Simulation summary

## MgCoSn2O6 (#146)
r2SCAN+rVV10 results
effective mass of electrons: 0.29 m0

## InAl6BN8 (#156)
r²SCAN results
effective mass of electrons: 0.60 m0

## defect chalcopyrite HgIn2Te4
r²SCAN results
effective mass of electrons: 0.10 m0

## monoclinic ferrocene (C10H10Fe), under 1 GPa pressure
r2SCAN+D3(BJ) results
remark: doubtful
effective mass of electrons: 3.80 m0